monoclinic LiTa<sub>3</sub>O<sub>8</sub> (space group C2/c) was studied in TPSSh, where its calculated E<sub>gap</sub> equals 4.41 eV.
Within PBEsol, TiPtAuZn (space group I-4m2) is found to have an electronic DOS in a window of about ±0.2 eV centered on the Fermi energy of 0.712 states/eV per atom, an average Fermi velocity of 4.108 10⁵ m/s, a VRH shear modulus G of 23.76 GPa, an isotropic Young's modulus in the Voigt–Reuss–Hill (VRH) scheme of 68.29 GPa, an intraband plasma frequency ω<sub>p</sub> (isotropic average) of 4.746 eV and a direction-averaged ρλ of 9.814 10⁻¹⁶ Ω m².
CoPdNi2 (space group R3m) was studied in PBEsol (remark: without LO-TO splitting), where its highest-frequency Γ mode without LO–TO splitting equals 307 1/cm.
Within PBEsol, AlCdPt2In2 (space group P-4m2) is found to have a compression modulus of 112 GPa.
Co9Cu2Pd (space group Immm) was studied in PBEsol, where its electronic DOS in a window of about ±0.4 eV centered on the Fermi energy equals 1.147 states/eV per atom, its spin polarization near the Fermi level equals -71.04 %, its VRH shear modulus G equals 97.41 GPa, its isotropic Young's modulus in the Voigt–Reuss–Hill (VRH) scheme equals 254.7 GPa, its highest Γ-point phonon frequency of the simulation cell equals 271.8 1/cm and its maximum site-projected spin moment equals 1.732 μB.
Within PET-OMat-S (machine-learned potential), Rh3Ir (space group Pm-3m) (+1.5% uniaxial strain along [001]) (remark: without LO-TO splitting) is found to have a highest-frequency Γ mode without LO–TO splitting of 213 1/cm.
Within PBEsol, Ti2Ag5Au (space group Cmmm) is found to have a ΔH<sub>f</sub> of -0.01 eV per atom.
Within r2SCAN, cubic CaCu<sub>5</sub> (space group F-43m) is found to have a ρ of 6.937 g/cm³, an average distance from each atom to its closest neighbor of 2.601 Å, a lattice parameter a of 6.997 Å and a mean bond length between the Ca site and its 16 nearest neighbours of 2.935 Å.
tetragonal Sr<sub>3</sub>Ga<sub>2</sub>O<sub>6</sub> (space group I4/mmm) was studied in MS-B86bl, where its hole eff. mass (directional harmonic avg.) equals 1.105 m0.
Zr4PtCu (space group I422) was studied in PBEsol, where its ΔH<sub>f</sub> equals -0.47 eV per atom.
Within SevenNet-0 (machine-learned potential), rhombohedral Li<sub>7</sub>TaO<sub>6</sub> (space group R3) (-2.25% biaxial strain in the (11-20) plane) is found to have a strain energy E<sub>s</sub> of 4.829 meV per atom and a direction-averaged in-plane stress σ<sub>ip</sub> (positive for tension) of -3.593 GPa.
tetragonal Pt<sub>3</sub>Ni<sub>2</sub>Cu (space group P4/mmm) was studied in PET-OMat-S (machine-learned potential), where its average volume per atom equals 13.5 A^3/atom.
Na2LiRhCl6 (space group R3) (+1.6% uniaxial strain along [0001]) was studied in PBEsol+DMFT, where its largest local d moment surviving at long times in the paramagnet equals 0.000 μB and its largest instantaneous d-shell moment m<sub>inst</sub> equals 1.082 μB.
Within r2SCAN, tetragonal NaCuC<sub>2</sub> (space group P4/mmm) (+2% biaxial strain in the (110) plane, other dimensions held) is found to have a lowest Γ-point phonon frequency excluding acoustic modes (imaginary reported as negative) of 97.70 1/cm.
Within LDA, tetragonal Ag<sub>2</sub>CuIn (space group P4/mmm) is found to have a lowest Γ-point phonon frequency excluding acoustic modes (imaginary reported as negative) of 86.41 1/cm.
Within vdW-DF3-opt2, rhombohedral Li<sub>2</sub>HfI<sub>6</sub> (space group R-3) is found to have a lowest Γ-point phonon frequency excluding acoustic modes (imaginary reported as negative) of 51.21 1/cm.
Within PET-OMat-S (machine-learned potential), orthorhombic Ta<sub>2</sub>CuRuNi<sub>2</sub>Ga<sub>2</sub> (space group C222) (on the lattice of V2CuRuNi2Ga2) is found to have a lowest Γ-point phonon frequency excluding acoustic modes (imaginary reported as negative) of 18.67 1/cm.
monoclinic lanthanum tantalate (space group C2/c) was studied in PBEsol, where its lowest Γ-point phonon frequency excluding acoustic modes (imaginary reported as negative) equals 101.2 1/cm, its average lattice thermal conductivity at 300 K equals 4.551 W/(m K) and its lattice thermal conductivity (κ<sub>xx</sub> + κ<sub>yy</sub> + κ<sub>zz</sub>)/3 at 300 K with one isotope per element equals 4.553 W/(m K).
CdHg2ZnS4 (space group Cm) (-0.5% uniaxial strain along [100]) was studied in HSE06, where its maximum distance from Cd to its first-shell neighbors equals 2.541 Å and its mean lateral strain ε<sub>lat</sub> equals 0.157 %.
Within r2SCAN, orthorhombic silicon carbide (space group Pnnm) (at 9 GPa) is found to have a maximum distance from C to its first-shell neighbors of 1.591 Å and a ΔV/V of -3.895 %.
tetragonal CaIrNiSi<sub>2</sub> (space group I-4m2) was studied in PBEsol, where its calculated E<sub>gap</sub> equals 0.00 eV.
cubic Sn<sub>4</sub>O (space group Pm-3m) was studied in r²SCAN+rVV10, where its average volume per atom equals 22.9 A^3/atom.
rhombohedral LiScSe<sub>2</sub> (space group R-3m) was studied in mBEEF, where its average volume per atom equals 20.7 A^3/atom.
Within PET-OMat-S (machine-learned potential), hexagonal Mn<sub>3</sub>Pb (space group P6<sub>3</sub>/mmc) is found to have a lowest Γ-point phonon frequency excluding acoustic modes (imaginary reported as negative) of 86.75 1/cm.